Simulation summary

1. CuSc₂GeN₄ in P6̄m2, hexagonal, (112̄0) facet, 5.1 Å thin film: PET-OMAD-S (machine-learned potential) surface energy 1.20 J m⁻²
2. CrSiTe₃ (chromium silicon telluride) in R3̄, rhombohedral, atomically thin sheet, 2-layer stack: DFT-LDA direction-averaged hole mass mh (harmonic mean) 0.250 m_0, largest atomic spin magnetic moment 3.474 μ_B